- α-cristobalite SiO2(101) with 4.9 single silanols per nm², band of the O-H stretch of weakly hydrogen-bonded OH bonded to Si (mixed with the O-H stretch of OH bonded to Si; the higher in wavenumber of 2 such; one mode per cell) at the reacting site after the step O-SiMe3* + AlMe3 → O-AlMe2* + SiMe4 (earlier: SiMe3(NMe2) binds at O-H and loses NMe2 as HNMe2), 1.6 nm² cell: DFT (PBEsol) (remark: not checked against measurements; the product may have lower forms) infrared intensity (per cell, field normal to the surface) 0.6 km/mol
- amorphous InGaZnO₄ surface model (OH coverage = 6.9 nm⁻²), band of the antisymmetric C-H stretch of CH3 bonded to Sn (4 modes per cell) at the reacting site after the step O-SnMe3* + H2O → O-SnMe2(OH)* + CH4 (earlier: SnMe4 binds at O-H and loses Me as CH4), 1.2 nm² supercell: rev-vdW-DF2 (remark: not checked against measurements; one small patch, and a learned potential made the glass; the product may have lower forms) infrared intensity (per cell, field normal to the surface) 2.1 km/mol
- β-phase Si₃N₄ (0001) surface with areal densities of 6.0 NH₂/nm² and 6.0 NH/nm², band of the antisymmetric C-H stretch of CH3 bonded to C (2 modes per cell) at the reacting site after the step N-H* + Si(nPr)(OMe)3 → N-Si(nPr)(OMe)2* + MeOH, 1.5 nm² supercell: DFT (PBEsol) (remark: not checked against measurements; the product may have lower forms; rough, from few k-points) infrared intensity (per cell, summed over both in-plane directions) 52 km/mol
- bare Si(001) slab with the (2×1) reconstruction, band of the antisymmetric Si-Cl stretch of Cl bonded to Si (2 modes per cell) at the reacting site after the step SiHCl3(g) → SiCl3* + H* (at the two atoms of one dimer (bare Si and bare Ge)), 2.4 nm² supercell: DFT (PBEsol) (remark: not checked against measurements; the product may have lower forms; rough, from few k-points) infrared intensity (per cell, summed over both in-plane directions) 250 km/mol
- hexagonal La₂O₃(0001) hydroxylated to 10.0 OH groups per nm², band of the O-H stretch of weakly hydrogen-bonded OH bonded to two La (mixed with the O-H stretch of OH bonded to three La; one mode per cell), 1.2 nm² supercell: rev-vdW-DF2 (remark: not checked against measurements; one of several forms of this termination) infrared intensity (per cell, field normal to the surface) 0.7 km/mol